Ga2Ir4Ca4SiGe (#107) / LDA (remark: doubtful: it includes the strain energy of another functional's geometry) / mixing enthalpy with respect to P4mm Ca2Ir2GaSi and P4mm Ca2Ir2GaGe: -0.765 meV per atom